Calculated properties

crystal & system & functional & remark & shortest bond length Ru-H [Å] & longest bond length Ru-H [Å] & shortest bond length Ru-Ru [Å] & longest bond length Ru-Ru [Å] & bond length Ru-Br (to the adsorbate) [Å] \\
\hline
Ru(0001), with a full layer of H in fcc hollows & surface Ru atom (bonded to 3 H and 9 Ru, and to Br of the adsorbate; 0.1 Å above the adsorbate-free surface's top heavy atom) beside reacted Br2 (split into 2 × Br (on Ru)), coverage 0.99 per nm² & r2SCAN+rVV10 & other products may be lower & 1.89 & 1.90 & 2.67 & 2.74 & 2.67 \\